{"formula": "CuAgCo₂", "sg": "P3m1", "xc": "EAM (force field)", "bulk modulus [GPa]": 141}
{"formula": "Zn₂PdBa", "sg": "Cmcm", "xc": "DFT-PBEsol", "bulk modulus [GPa]": 49}
{"formula": "Mo₄WNb₂", "sg": "Fmm2", "xc": "DFT-PBEsol", "bulk modulus [GPa]": 257}
{"formula": "WCs₂OBrCl₄", "sg": "I4mm", "xc": "PET-MAD-S 1.6 (machine-learned potential)", "bulk modulus [GPa]": 11}
{"formula": "La₂PTe", "sg": "Pmmn", "xc": "DFT-PBEsol", "bulk modulus [GPa]": 69}
{"formula": "SnNi₆TeSe", "sg": "I4mm", "xc": "DFT-PBEsol", "bulk modulus [GPa]": 138}
{"formula": "MoTi₂ZrGe₂", "sg": "P4mm", "xc": "DFT-r2SCAN", "bulk modulus [GPa]": 155}
{"formula": "rock salt lead(II) selenide", "xc": "DFT-PBEsol", "bulk modulus [GPa]": 54, "experimental value": "bulk modulus 54.1 GPa (298 K)"}
{"formula": "Cs3NaTe4", "sg": "Immm", "xc": "PET-MAD-S 1.6 (machine-learned potential)", "bulk modulus [GPa]": 12}
{"formula": "Sn₃Ti₆ZrSi", "sg": "R3m", "xc": "PET-OMAD-S (machine-learned potential)", "bulk modulus [GPa]": 115}
{"formula": "Al₃IrFe₂", "sg": "P4/mmm", "xc": "MACE-MPA-0 (machine-learned potential)", "bulk modulus [GPa]": 163}
{"formula": "Pd₄RhCa₅", "sg": "P4/mmm", "xc": "SevenNet-l3i5 (machine-learned potential)", "bulk modulus [GPa]": 62}